Simulation summary

* orthorhombic barium nickel fluoride (space group Cmc2_1): LAK (remark: doubtful) harmonic average of the effective mass of holes over crystal directions 7.649 m_0